Calculated properties

r2SCAN+rVV10 gives GdNO₃ (Cmme) a largest atomic moment of 6.85 μB, a magnetisation of 0.00 T and a lead of parallel spins over the best other order of -5 meV per magnetic atom.
HSE06+D3 predicts that GeSe2 (Fdd2) has a calculated band gap of 2.49 eV. Experimentally, GeSe2 (amorphous) has an optical gap of 2.18 eV (298 K, Tauc gap).
PBEsol gives C₂HfNb (R3̄m) a net magnetic moment of 0.00 μB/atom.
RPBE gives Pd₇Se₂ (P2₁/c) an adsorption energy of H by RPBE of -0.44 eV.
r2SCAN+U+rVV10 gives the (010) face of beta-CrO₄P a surface energy of 1.32 J/m2.
RPA, on RPBE's structures predicts that the (011̄1) face of CNb₂ (P3̄m1) has an adsorption energy of OH in the RPA of -2.30 eV.
r2SCAN gives Y8Al7VO24 (P-1) (remark: the magnetic order is undecided) a net magnetic moment of 0.05 μB/atom.
r2SCAN+rVV10 gives InKTe₂ (I4/mcm) a net magnetic moment of 0.00 μB/atom.
band alignment in G0W0 (on r2SCAN's bands) gives the (10-1) surface of Sr3Ga3N5 (P-1) (remark: about 0.5 eV less on a face of like energy) a margin for making hydrogen at pH 7 by G0W0 of 3.17 eV.
HSE06 predicts that Cd4ZnS5 (R3m) has a calculated least direct gap of 2.23 eV and a calculated band gap with spin-orbit coupling of 2.21 eV.
r2SCAN gives Bi₁₅Gd₁₆O₄₈P (R3) a density of 8.37 g/cm³, an energy above competing phases of 130 meV/atom and a cohesive energy of 5.44 eV/atom.
r2SCANh predicts that Ag₂CdGeS₄ (Pmn2₁) has a volume of 23.0 Å³/atom.
r2SCAN predicts that the (01-15) surface of PrMg2Ni7Al2 (R-3m) (no spin) has a surface energy of 1.56 J/m2.
r2SCAN+rVV10 gives AlF₂H (C2/c) a net magnetic moment of 0.00 μB/atom.
r2SCAN predicts that B₆Co₂₁Cr₂ (Fm3̄m) has a largest atomic moment of 2.50 μB, a magnetisation of 0.98 T, a size of the spin polarisation at Fermi level of 55 % and a lead of parallel spins over the best other order of -7 meV per magnetic atom.
r2SCANh gives Cu₁₆Se₃₂Si₈Sr₇V (P1) (remark: the magnetic order is undecided) a net magnetic moment of 0.05 μB/atom.
r2SCAN gives PdSr₂Zn (Amm2) a bulk modulus of 31 GPa.
r2SCAN+U gives Mn₂O₅V (Pnma) a density of 4.06 g/cm³ and an energy above competing phases of 36 meV/atom.
the RPA on the spins' coupling (on r2SCAN+U's orbitals) predicts that Mg₄O₅V (I4/m) has a lead of parallel spins by the RPA of -37 meV per magnetic atom and a coupling across one anion by the RPA of -18.7 meV.
r2SCAN+rVV10 predicts that the (011̄8) face of Bi₈Se₃ (R3̄m) has a surface energy of 0.51 J/m2.
r2SCAN predicts that AgMg3Al4(HPO4)4(PO4)4·8H2O (P1) has a volume of 10.1 Å³/atom.
r2SCAN+rVV10 predicts that AsLa₄S₃ (I4/mmm) has a density of 5.74 g/cm³, an energy above competing phases of 3 meV/atom, a cohesive energy of 5.97 eV/atom and a states at Fermi level of 0.49 per eV per atom.
r2SCAN+rVV10 gives NiSc₃Si₃ (C2/m) a density of 3.98 g/cm³, an energy above competing phases of -1 meV/atom, a cohesive energy of 5.47 eV/atom and a states at Fermi level of 0.46 per eV per atom.
r2SCAN gives the (001) face of AlPt₂Zn (P4/mmm) a work function of 4.14 eV.